First-principles data

Within DFT (PBEsol), monoclinic ordered Ta0.5Nb0.5MoB2 (space group Pm, No. 6) is found to have a mass density of 9.93 g/cc, a decomposition energy (negative if stable) of 4 meV atom⁻¹ and a density of states at the Fermi level of 0.38 per eV per atom.
orthorhombic Ni2ZrY (space group Amm2, No. 38) was studied in DFT (PBEsol), where its mass density equals 7.03 g/cc, its decomposition energy (negative if stable) equals 46 meV atom⁻¹ and its density of states at the Fermi level equals 0.77 per eV per atom.